{"formula": "In2Sb2S3Te3", "sg": "Cm", "case": "sheet, 1 layer", "xc": "PBE+D3(BJ)", "theoretical direct band gap [eV]": 0.327}
{"formula": "monoclinic Mn2Nb2O7", "sg": "C2/m, monoclinic", "xc": "r2SCAN+rVV10", "remark": "not the ground state", "theoretical energy band gap [eV]": 1.47}
{"formula": "monoclinic HfTaSe4", "sg": "P2/m, monoclinic", "case": "atomically thin sheet, 2-layer slab", "xc": "PBE+D3(BJ)", "E_vac − EF [eV]": 4.83}
{"formula": "(001)-oriented hexagonal lanthanum sesquioxide surface", "sg": "P-3m1, trigonal", "case": "6.0-Å-thick slab", "xc": "DFT-PBE", "remark": "doubtful: it includes the strain energy of another functional's geometry", "surface energy γ [J/m2]": 0.59}
{"formula": "trigonal Hf3Se5S", "sg": "P31m, trigonal", "case": "atomically thin sheet, 2-layer slab", "xc": "r2SCAN+D3(BJ)", "average nearest-neighbor distance ⟨dNN⟩ [Å]": 2.605, "thickness d from the bottommost to the topmost atom [Å]": 9.329, "mean interlayer spacing ⟨d⟩ [Å]": 6.197}
{"formula": "(11-20)-oriented rhombohedral ordered In0.2Ga0.8P surface", "sg": "R3m, rhombohedral", "case": "5.9-Å-thick slab", "xc": "MACE-MPA-0 (machine-learned potential)", "surface energy γ [J/m2]": 0.66}
{"formula": "(110)-oriented tetragonal YScInN3 surface", "sg": "I4mm, tetragonal", "case": "7.0-Å-thick slab", "xc": "DFT-PBE", "E_vac − E_CBM [eV]": 2.80}
{"formula": "(100)-oriented tetragonal HfWTe8 surface", "sg": "P422, tetragonal", "case": "13.0-Å-thick slab", "xc": "DFT-PBE", "electronic DOS in a window of about ±0.2 eV centered on the Fermi energy [states/eV per atom]": 0.566}
{"formula": "monoclinic vanadium(IV) fluoride", "sg": "P21/c, monoclinic", "case": "atomically thin sheet, 1-layer", "xc": "PBE+D3(BJ)", "E_vac − E_CBM [eV]": 6.98}
{"formula": "(110)-oriented tetragonal BeSnP2 surface", "sg": "I-42d, tetragonal", "case": "7.6-Å-thick slab", "xc": "HSE06@PBE", "theoretical energy band gap [eV]": 1.26}
{"formula": "(11-20)-oriented rhombohedral ordered Cd0.5Zn0.5S surface", "sg": "R3m, rhombohedral", "case": "8.0-Å-thick slab", "xc": "WC", "ionization potential (IP) [eV]": 6.12}
{"formula": "cubic cobaltosic oxide", "sg": "Fd-3m, cubic", "case": "neutral vacancy on the cobalt sublattice (6-fold site), supercell of 28 atoms", "xc": "DFT-PBEsol", "remark": "not the ground state; doubtful: the moment doesn't fit the electron count, so bands are partly filled on this k-mesh", "theoretical energy gap between occupied and unoccupied states [eV]": 0.000}